Calculated properties

## FrCuCl4 (C2/c)
r2SCAN+rVV10 results
hole effective mass perpendicular to the bc plane: 8.5 m_0
hole mass along the b-axis: 13 m_0
c-axis hole mass mh,c: 19 m_0

## BaSnO2 (P21/c)
r²SCAN results
hole effective mass at 4° from the a* axis: 0.52 m_0
mh* (4° from c): 0.90 m_0
hole mass along the b-axis: 3.4 m_0

## MnIn2I8 (C2/m)
r2SCAN+U+rVV10 results
hole mass along the b-axis: 0.65 m_0
hole effective mass mh* at 30° to the [101] axis: 9.2 m_0
hole effective mass mh* at 9° to the [10−1] axis: 21 m_0

## Na3MnRh3O8 (R-3m)
r2SCAN+U results
hole effective mass mh* in the (001) plane: 3.6 m_0
c-axis hole mass mh,c: 6.8 m_0

## CsKZnSn (P21/m)
r²SCAN results
hole mass along the b-axis: 0.69 m_0
hole effective mass mh* at 5° to the [10−1] axis: 0.78 m_0
hole effective mass mh* at 7° to the [101] axis: 1.3 m_0

## Ce4PuS10 (I4/m)
r²SCAN results
hole effective mass mh* in the (001) plane: 11 m_0
c-axis hole mass mh,c: 0.40 m_0

## RbCdSb (P63/mmc)
r2SCAN+rVV10 results
hole effective mass mh* in the (001) plane: 0.22 m_0
c-axis hole mass mh,c: 3.4 m_0

## KCeTe4 (P4/nbm)
r2SCAN+rVV10 results
hole effective mass mh* in the (001) plane: 1.1 m_0

## YCd3P3 (P63/mmc)
r²SCAN results
hole effective mass mh* in the (001) plane: 0.34 m_0
c-axis hole mass mh,c: 1.3 m_0

## wurtzite BeSe (P63mc)
r²SCAN results
hole effective mass mh* in the (001) plane: 0.70 m_0
c-axis hole mass mh,c: 1.2 m_0

## 4H-SnS2 (P63mc)
r2SCAN+rVV10 results
hole effective mass mh* in the (001) plane: 3.7 m_0
c-axis hole mass mh,c: 0.62 m_0

## Ti2O3F (Pnnm)
r2SCAN+U results
c-axis hole mass mh,c: 0.60 m_0
hole mass along the b-axis: 21 m_0
hole effective mass along a: 43 m_0